* tetragonal Zn2TiO4: HSE06 calculated largest gap near E_F 4.139 eV, calculated highest occupied to lowest unoccupied eigenvalue gap 4.139 eV [expt.: Zn2TiO4 (cubic inverse spinel, Fd-3m): optical gap = 3.56 eV (direct Tauc plot, phase assigned within multiphase powder, diffuse reflectance Tauc plot)]
* CrIr2Pd (#166), (11-20) surface, 8.0 Å thin film: PBEsol E_surf 2.89 J m-2
* Co6Ni7Cu (#156), Zn substitutional on Co (Zn_Co) (site 1 of 6), 16.7% Zn substitution: PBEsol+SOC electronic density of states near the Fermi level (within about 0.4 eV) 1.135 states/eV per atom, total spin moment m_s of the cell 11.66 Bohr magnetons, largest atomic spin magnetic moment 1.707 Bohr magnetons, largest magnitude of the atomic orbital moment μ_L 0.074 Bohr magnetons
* rhombohedral Bi2Te3 (R-3m): r2SCAN+D3(BJ) lattice parameter a 4.392 angstrom, lattice parameter c 31.63 angstrom [expt.: a = 4.38 Å (trigonal)]
* Sc4PSe2S (#10), neutral antisite Se on the S sublattice (Se_S), pure-element reservoirs, 32-atom supercell: PBEsol defect formation enthalpy ΔH_f 0.72 eV
* MgSc3In2 (#123): HSE06 electronic density of states near the Fermi level (within about 0.2 eV) 0.481 states/eV per atom
* Ba2CoN2 (#139), (001) surface, 12.7 Å thin film: PBEsol electronic density of states near the Fermi level (within about 0.2 eV) 0.540 states/eV per atom, degree of spin polarisation around E_F 89.17 %, largest atomic spin magnetic moment 0.793 Bohr magnetons, magnetocrystalline anisotropy energy (positive for an easy axis) 0.006 meV per atom, E_MCA/A of the film (> 0 for easy axis) 0.059 mJ/m², orbital contribution to the magnetic moment of the most magnetic element -0.006 Bohr magnetons
* Sc4Ag2InAl (R-3m), (10-10) surface, 4.2 Å film: HSE06 work function Φ 3.54 eV
* Ir5Co4 (#139): optB88-vdW (remark: not the ground state; doubtful: it includes the strain energy of another functional's geometry) formation enthalpy 0.07 eV/atom
* BaSr4Ca (#123), (110) surface, 10.0 Å thin film: r²SCAN (remark: doubtful: the cells may differ in a second way, such as a distortion that only some of them made, so their differences needn't come from the stated change) work function Φ 2.53 eV
* LiBa2AgP2 (#187), (11-20) surface, 4.4 Å thin film: rev-vdW-DF2 CBM depth below vacuum 2.30 eV
* ScNi8P2 (#12), (001) surface, 13.4 Å thin film: vdW-DF-cx electronic density of states near the Fermi level (within about 0.2 eV) 0.680 states/eV per atom